Computed values

In2AlAsSb2 (Imm2) was studied in DFT (PBEsol), where its cell volume per atom equals 30.4 Å3/atom.
Within r2SCAN+SOC, NbCu2 (I4/mmm) (keeping the NbPt2 lattice) is found to have a density of states N(E) averaged over approximately EF ± 0.2 eV of 0.986 states/eV per atom and a mean magnitude of the group velocity on the Fermi surface of 2.866 10⁵ m/s.
Within SOGGA, cubic rubidium tantalate (remark: without LO-TO splitting) is found to have a highest optical phonon frequency at Γ of 490 1/cm.
Within TASK, MgSc2O4 (Cmcm) is found to have a theoretical band gap of 4.11 eV.
SrMgCu2Zn2 (P-3m1) was studied in hybrid DFT (HSE06), where its enthalpy of formation equals -0.16 eV/atom.
Sc2SiGe (Amm2) (+3.38% shear strain between [010] and [001]) was studied in hybrid DFT (HSE06) (remark: without LO-TO splitting), where its highest optical phonon frequency at Γ equals 339 1/cm.
HfTiTe4 (P2/m) (P = 1.5 GPa) was studied in DFT (LDA), where its density of states N(E) averaged over approximately EF ± 0.2 eV equals 0.390 states/eV per atom.
monoclinic H2CdO2 (+2% isotropic strain within the (001) plane) was studied in DFT (r2SCAN), where its lowest zone-center optical phonon frequency (negative if imaginary) equals 69.88 1/cm, its ⟨ε∞⟩ equals 3.208 and its directionally averaged long-wavelength refractive index equals 1.791. As measured, unstrained H2CdO2 (P-3m1) has a refractive index of 1.7 (at 589 nm, least principal value).
SrInF6 (Fm-3m) was studied in DFT (LDA), where its Poisson's ratio from the Hill-averaged bulk and shear moduli equals 0.390.
Within HSE06+D3, Cu2SnBr6 (R-3) (P = 8 GPa) (remark: without LO-TO splitting) is found to have a highest optical phonon frequency at Γ of 239 1/cm.
Within EV93, GeInSbSe (P3m1) (remark: doubtful) is found to have an electron effective mass of 0.13 m_e.
Within rSCAN, AgIr7 (P4/mmm) ((110) plane strained biaxially by -1.5%, remaining dimensions unchanged) is found to have a density of states N(E) averaged over approximately EF ± 0.2 eV of 0.823 states/eV per atom.
Rb4SnP2 (R-3m) was studied in PBEsol+D3(BJ) (remark: doubtful: it includes the strain energy of another functional's geometry), where its enthalpy of formation equals -0.12 eV/atom.
Within r2SCAN+D3(BJ), CaZn4O5 (I4/mmm) is found to have an electron effective mass of 0.22 m_e.
Within r2SCAN+rVV10+SOC, CaPdAu (Imma) is found to have an enthalpy of formation of -0.75 eV/atom.
Ag2O (Fm-3m) was studied in hybrid DFT (HSE06), where its lowest zone-center optical phonon frequency (negative if imaginary) equals -160.4 1/cm.
Within TM, MnNbAl (P63/mmc) is found to have an enthalpy of formation of -0.20 eV/atom.
Within DFT (r2SCAN), SrCa5O6 (C2/m) is found to have a cell volume per atom of 14.3 Å3/atom.
Within DFT (r2SCAN), LiY2O3H (Immm) is found to have a direction-averaged hole mass mh (harmonic mean) of 0.819 m_e, a G_VRH of 109.4 GPa, an E_Hill of 265.9 GPa, a Poisson's ratio from the Hill-averaged bulk and shear moduli of 0.215 and a longitudinal wave velocity of the polycrystalline aggregate of 7.497 km s⁻¹.
Within MACE-MPA-0 (machine-learned potential), SrPdAuSi2 (I-4m2) (ε_[110] = +1.2%, uniaxial) (remark: without LO-TO splitting) is found to have a highest optical phonon frequency at Γ of 314 1/cm.
NbVW2 (F-43m) was studied in DFT (r2SCAN), where its unit-cell parameter a equals 6.309 Å, its theoretical density equals 13.53 g/cm³ and its nearest-neighbor distance averaged over all atoms equals 2.732 Å.
MgAs2 (I4122) (P = 2 GPa) was studied in DD-RSH-CAM, where its theoretical direct gap Eg,dir equals 1.458 eV.
La2Ag2O5 (C2/m) (P = 2 GPa) was studied in DFT (PBEsol), where its cell volume per atom equals 14.6 Å3/atom.
Within DFT (LDA), spinel Sc2CdSe4 is found to have a cell volume per atom of 24.2 Å3/atom.
Li4NCl (R-3m) (+0.5% isotropic strain within the (0001) plane) was studied in PBE0@PBE, where its theoretical band gap equals 3.57 eV.
GaRhF6 (R-3) was studied in r2SCAN0, where its theoretical band gap equals 5.47 eV.
BaCa3SbTe2Cl (Immm) was studied in r2SCAN+D4 (remark: doubtful), where its electron effective mass equals 0.41 m_e.
Within BEEF-vdW, NbPd3 (Fmmm) is found to have a theoretical band gap of 0.00 eV.
AlInSe2 (Cm) was studied in BEEF-vdW, where its cell volume per atom equals 24.5 Å3/atom.
Within SCAN, LuRhAu2 (P4/mmm) (keeping the ScRhAu2 lattice) is found to have a density of states N(E) averaged over approximately EF ± 0.2 eV of 0.129 states/eV per atom.
copper indium selenide (CuInSe2) (P3m1) was studied in PET-OMAD-S (machine-learned potential), where its Debye temperature from elastic constants equals 207.3 K. Experimentally, CuInSe2 (chalcopyrite, I-42d) has a Debye temperature of 221.9 K.
cadmium germanium nitride (CdGeN2) (I-42d) (+1.6% isotropic strain within the (001) plane) was studied in DFT (r2SCAN), where its theoretical direct gap Eg,dir equals 1.137 eV.